First-principles data

r2SCAN predicts that monoclinic Na₃Ce₂PrS₆ (space group No. 12) has an electron DOS mass m_de of 1.5 m0, an effective DOS N_c (T = 300 K) of 4.8e+19 cm⁻³, an energy offset of the next same-spin conduction band of 0.05 eV, a separation between the spin-up and spin-down conduction band minima of 0.12 eV, a hole effective mass m_h* of 49 m0 and a hole DOS effective mass of 14 m0.

r2SCAN gives orthorhombic Ti₃Nb₃Al₂ (space group No. 47) an orbital-resolved DOS at E_F for Ti 3d (eV⁻¹ per Ti atom) of 0.90, an orbital-resolved DOS at E_F for Nb 4d (eV⁻¹ per Nb atom) of 0.78 and an orbital-resolved DOS at E_F for Al 3p (eV⁻¹ per Al atom) of 0.32.